Calculated properties

## Mn2Pd3 [I4/mmm], Pt substituting for Pd (next to 5 Mn and 9 Pd), 6.67% Pt
HSE06 results
remark: not the ground state
total spin moment per cell: 48.04 μ_B
maximum atom-resolved spin moment: 4.410 μ_B

## KTl [P63/mmc], Au substituting for Tl (site 1 of 2), 1 in 16
PBEsol results
remark: doubtful: the moment doesn't fit the electron count, so bands are partly filled on this k-mesh
total spin moment per cell: 1.383 μ_B
maximum atom-resolved spin moment: 0.060 μ_B